DFT results

| crystal | space group | case | method | remark | activation barrier Ea for NH3(ads) dissociation calculated with the r2SCAN functional [eV] | r2SCAN energy of NH3 fragments coadsorbed on neighboring sites [eV] | ETS for NH3 dissociation in r2SCAN [eV] |
|---|---|---|---|---|---|---|---|
| Ti6CN2 | P42/mnm | (110) surface | r2SCAN meta-GGA | on (110), next to Ti | 0.26 | -3.68 | -0.976 |